Simulation summary

Compound  Symmetry  Method  Result
Rb2Zn3O4  C2/c  r2SCAN shifted to the HSE06 gap  refractive index at 589 nm (at 34° from a) 1.88; refractive index at 589 nm (along b) 1.88; refractive index at 589 nm (at 45° from c) 1.89
(NH4)2S2O5  Pnma  r2SCAN+rVV10  energy above hull 77 meV/atom; cohesive energy 3.71 eV/atom; density 1.93 g/cm³
CaLa2RhO6  P21/c  r2SCAN meta-GGA  net magnetic moment 0.10 μB/atom
Nb4Ni2C  Fd-3m  r2SCAN meta-GGA  plasma frequency 1.56 eV; rms Fermi velocity 1.11 ×10⁵ m/s; resistivity times mean free path 26.6 ×10⁻¹⁶ Ω m²
Ca3Np2PuN6  C2/m  r2SCAN meta-GGA  resistivity times mean free path along worst axis 218 ×10⁻¹⁶ Ω m²; spin polarisation of current 100 %
Ba2Mg3Bi4  Cmce  r2SCAN+rVV10  formation energy -0.75 eV/atom
Nb2VMo8  P1  r2SCAN meta-GGA  colour CIELAB (L*) 82; colour CIELAB (a*) -1; colour CIELAB (b*) 1; colour CIELAB (C*) 2
Ta3P6TeO24  R3  HSE06 hybrid DFT  sizes of the largest moments within atomic spheres (Ta) 0.40 μB